{"compound": "Ca2FeRh4B4", "space_group": "Fmmm", "method": "GGA-PBEsol", "crystallographic density D_x [g cm⁻³]": 6.94, "energy above the convex hull of competing phases [meV per atom]": 49, "D(E_F) [per eV per atom]": 0.31}
{"compound": "BaNi2Al", "space_group": "P2/m", "method": "r²SCAN", "crystallographic density D_x [g cm⁻³]": 5.07, "energy above the convex hull of competing phases [meV per atom]": 52, "cohesive energy E_c [eV per atom]": 4.07, "D(E_F) [per eV per atom]": 0.60}